First-principles data

[GGA-PBEsol] Rh in Fm-3m, No. 225, Rh-site Ir impurity at the edge dislocation (b = 1/2⟨110⟩), b = 1/2⟨110⟩, line direction ⟨112⟩, slip plane (111), defect spacing of 9.3 Å along the line: shortest interatomic distance to Ir at the core = 2.65 Å, net charge of Ir at the dislocation core from Löwdin population analysis = 0.24 e, separation between the most favourable binding site and the centre of the dislocation core = 5.4 Å, Voronoi excess volume of its most favourable core site before segregation = 4.7 %
[r²SCAN] an extra Ir atom in organosilicate glass (SiCOH) with two methyl groups to three Si, charge 0, mean over cells' lowest sites (remark: this method missed its lab check; the glass is a bond-switching model): NN distance around Ir = 1.79 Å